Simulation summary

## Si (Fd-3m), (111) cleavage with As replacing Si atoms at the fracture plane, 3.9 As atoms/nm² (1 per 2 primitive surface cells), charge-neutral supercell, cleaved between atomic layers 2.36 Å apart
r2SCAN+rVV10 on r2SCAN geometries results
remark: not checked against measurements
change in the rigid work of separation per As atom (from the pure crystal's): -1.73 eV
peak traction (in rigid separation, estimated at r2SCAN's peak opening): 16.2 GPa
relative change in the peak traction (from the pure crystal's, estimated at r2SCAN's peak opening): -28.8 %